PET-OMat-S (machine-learned potential) run on B1 Ni2 Pt1 (Cmcm, #63) (remark: without LO-TO splitting) finished: top optical phonon = 552 cm⁻¹
WC run on Al1 Au1 Nb1 (I4mm, #107), (110) surface plane, 8.4 Å thin film finished: work function = 4.32 eV
MGGAC run on Ba2 Cu4 Ge1 Sb3 (P-4m2, #115) finished: density of states within about 0.4 eV of the Fermi level = 0.334 states/eV per atom
DFT (r2SCAN) run on Al2 Ca4 N1 (I41/amd, #141) finished: energy of formation = -0.58 eV per atom
DFT (r2SCAN) run on Ca1 Ir1 Ta1 (P4/nmm, #129) finished: energy of formation = -0.51 eV per atom
DFT (r2SCAN) run on Ga3NAs2 (Pmm2), neutral N vacancy, 24-atom cell (remark: doubtful) finished: net spin moment of the cell = 0.338 μB, largest spin moment on one atom = 0.041 μB
r²SCAN+D3(BJ) run on As1 Ga3 In2 Sb4 (R3m, #160), (11-20) surface plane, 8.8 Å thin film finished: electron affinity = 3.87 eV
r²SCAN+rVV10 run on Hf1 S1 Se3 Zr1 (P2/m, #10), Hf_i (q = 0) center, 24 atoms per supercell, pure elements as reference (remark: doubtful) finished: defect formation energy = -1.49 eV
r²SCAN+rVV10 run on Ba1 O8 Sr1 W2 (I-4m2, #119), (100) surface plane, 7.8 Å thin film (remark: doubtful: it includes the strain energy of another functional's geometry) finished: surface energy = 0.42 J/m²
MACE-MPA-0 (machine-learned potential) run on Bi2 Na1 O6 Ta1 (R3, #146), V_Ta (q = 0) center, 40 atoms per supercell, pure elements as reference finished: defect formation energy = 12.19 eV
MACE-MPA-0+D3(BJ) (machine-learned potential) run on As2 Se3 (C2/m, #12), Ta_As center (6-fold site), 1 out of 12 finished: substitution energy = -1.51 eV
evGW0@PBEsol run on Hg1 Mg2 Se4 Zn1 (Cm, #8) finished: theoretical band gap = 1.33 eV